Formula & Space group & Functional & Remark & Result \\
\hline
BiInS & C2/m & r²SCAN+rVV10 & - & volume 30 Å³ per atom \\
In7NAs6 & R3 & PBEsol & without LO-TO splitting & highest zone-center phonon frequency 457 cm⁻¹ \\